Simulation summary

Task: estimate the rev-vdW-DF2//r2SCAN+rVV10 result for the reaction O(surface) + 2 HF(g) → 2 F(surface) + H2O(g) on tetragonal SrTiO3(001) with a SrO top layer, originally bare, after O-to-F substitution of 7.4 O per nm² at 2 F per replaced O (1.21 nm² surface cell) (remark: not checked against measurements; a rebuilt layer, which a real surface needn't reach).
Answer: mean reaction energy (from zero up to this coverage) -2.30 eV and mean reaction energy (from 5.0 per nm² up to this coverage) -1.88 eV

Task: estimate the optB86b-vdW result for a bilayer of GaSe-type GaInSe2 (Se-Ga-In-Se from the bottom) in AbbA AbbA stacking (stacking notation starts at the bottom, capitals mark anions) (remark: not checked against measurements; sensitive to the choice of valence shells).
Answer: energy relative to AbbA BccB stacking 81.98 meV per unit cell and interlayer spacing between the facing atomic planes 3.801 Å

Task: estimate the harmonic transition-state theory on optB88-vdW//rev-vdW-DF2 result for AlF2I* → AlFI* + F* on the Al-terminated NiAl(100) surface (remark: the same calculation in rev-vdW-DF2 missed its lab check on barriers).
Answer: log10 of the forward rate constant in s⁻¹ (200 °C) 7.8, log10 of the forward rate constant in s⁻¹ (300 °C) 8.8, log10 of the forward rate constant in s⁻¹ (400 °C) 9.4, log10 of the backward rate constant in s⁻¹ (300 °C, per site at unit coverages) 9.3 and log10 of the reaction probability per collision from the gas (300 °C) 0.0

Task: estimate the r²SCAN result for the C_Si–Vac_O pair in quartz (SiO2) (#154) (spin magnetic moments of 0 and 1 μB in charge states +2 and +1, respectively, metastable in charge state +1) (remark: one charge is never the lowest (negative U); an unsure charge correction; such barriers missed their lab check, and real ones can be far lower).
Answer: classical capture barrier from the configuration-coordinate curves (hole capture at charge +1) 0.10 eV and Marcus capture barrier (hole capture at charge +1) 0.17 eV

Task: estimate the r²SCAN result for an unsupported Ø 0.87 nm nanowire with [2-1-10] axial orientation, made of hexagonal Pd2Si (#189) (modeled as a periodic Pd18Si9 cell of 27 atoms) (remark: partly reconstructed from the ideal cut).
Answer: mean change in bond length on relaxing from the ideal cut -1.5 % and largest distance between nuclei across the wire 7.1 Å

Q: What does PBEsol on HSE06 geometries give for the Sc_Hf–Zr_Hf pair in ferroelectric orthorhombic HfO2 (charge 0, spin 1/2, about C1 symmetry, nucleus: Sc with 7 O at 2.11 to 2.30 Å, part of the defect, 2.16 Å from the atom with the most spin) (remark: not checked against measurements; the electron may be partly the host's own)?
A: The quadrupole coupling eQVzz/h of ⁴⁵Sc is 7.53 MHz.

Task: estimate the PBEsol on HSE06 geometries result for Hg on Si's site in β-Si3N4 (P63/m) (charge +1, spin 3/2, about C1 symmetry, nucleus: Si with 4 N at 1.71 to 1.74 Å, 3.66 Å from the atom with the most spin) (remark: the ground state is unsure).
Answer: net spin on the atom (in its Voronoi cell) 0.007 electrons

Q: What does RPBE//r2SCAN+rVV10 give for the etch step (*As)2(*AsF)GaF → the surface without it + GaF(g) (GaF leaving; once the site has reacted with 1 F2) on clean GaAs(110) (1.35 nm² surface cell) (remark: not checked against measurements; a spin crossing wasn't calculated; it's only for a move to another site; the saddle may be that of another motion)?
A: The overall barrier (largest rise from any state to a later one, desorption included) is 2.05 eV.

Q: What does r²SCAN give for interstitial H in the near-interface region of the HfO2/In-terminated InAs(001) system (4.7 Å into the amorphous HfO2 from interface 2, the lower cation-terminated (001) face of InAs against HfO2, bonded to 1 O at charge +1, bonded to 2 Hf at charge -1) (remark: one site in one model; one charge is only metastable; the same calculation in HSE06 missed its lab check)?
A: The transition level above valence band of InAs (+1/0) is 2.43 eV, the transition level above valence band of InAs (+1/-1) is 0.88 eV and the transition level above valence band of InAs (0/-1) is -0.67 eV.

Task: estimate the HSE06 ΔSCF on r2SCAN geometries result for Te on As's site next to a vacancy of As in zinc-blende AlAs (F-43m) (charge 0, atom: Al with 2 As at 2.48 to 2.49 Å, 1 Al at 2.72 Å and 1 Te at 3.10 Å, 2.0 Å from the defect) (remark: such values missed their lab check, which had only other elements; one k-point can split like atoms by about 0.3 eV).
Answer: core-level Al 2p binding-energy shift (relative to the perfect crystal) 0.15 eV

Q: What does GGA-PBEsol give for diffusion of the O interstitial or interstitialcy along the Σ13 (31-40) twin boundary in WC-type TaN (remark: not checked against measurements)?
A: The segregation energy from the same defect in bulk TaN (negative if bound) is -3.65 eV.

Q: What does RPBE give for a Si dangling bond (backed by two Si and one Ge, a model of the Pb1 centre) near the interface of SiO2 on Si0.5Ge0.5(001) strained to Si (1.0 Å into the Si0.5Ge0.5 from interface 1, total charge 0, reaction: Si• + H2O → Si-OH + H) (remark: one path at one site in one model; the released atom ends up bonded, not free; an end point may not be fully relaxed; the products have a lower arrangement; the end differs between HSE06 and r2SCAN; not checked against measurements)?
A: The energy of the final state relative to the neutral dangling bond alone and H2O in the gas is 1.08 eV.